EAM (force field) gives the (001) surface of Ta4Pd [Fmmm] (11.1 Å film) a surface energy γ of 1.96 J/m2.
r²SCAN predicts that a neutral P-on-N antisite in Ga4NP3 [P3m1] (32-atom cell, from the pure elements) has a defect formation enthalpy ΔHf of -1.16 eV.